DFT results

We ran DFT-r2SCAN on Rh5Al2As in Pbam and found that its average volume per atom is 13.7 Å^3/atom.
We ran DFT-PBEsol on ZrMnFe in Amm2 and found that its calculated band gap is 0.00 eV.